Calculated properties

Crystal & System & Theory & Spin density integrated over the atom's Voronoi cell [electrons] & Site-projected net spin of s character (PAW sphere) [electrons] & p-projected spin magnetization within the atom's PAW sphere [electrons] \\
\hline
diamond cubic Si & pair made of a Fe interstitial defect and an In substitutional (Fe_i–In_Si), charge +1, spin 2, about Cs symmetry, nucleus: Si with 3 Si at 2.34 to 2.38 Å, 1 Fe at 2.41 Å and 1 In at 2.65 Å, 2.41 Å from the atom with the most spin, mean of 2 alike & HSE06 & 0.136 & 0.002 & 0.052 \\